| Crystal | Space group | System | Functional | Remark | Energy of substitution [eV] |
|---|---|---|---|---|---|
| CaNi2Si | P63/mmc | Cu substituting for Ni, 1 in 16 | PW91 | doubtful: it includes the strain energy of another functional's geometry | 0.39 |
| chalcopyrite CuBS2 | - | Si_B, sublattice concentration 1/8 | DFT (PBEsol) | - | 1.66 |
| C40 tungsten disilicide | - | vanadium replacing W, sublattice concentration 1/9 | PET-OMat-S (machine-learned potential) | - | -0.86 |
| Ga3Al2P3As2 | No. 8 | Sn_Al (next to 1 As and 3 P), sublattice concentration 1/6 | PET-OMat-S (machine-learned potential) | - | 1.43 |